First-principles data

DFT (PBEsol) gives Ti3Co3GeSi2 (P-6) (-2.4% uniaxial strain along [1-100]) a near-Fermi-level density of states (DOS, window half-width ≈ 0.2 eV) of 0.683 states/eV per atom.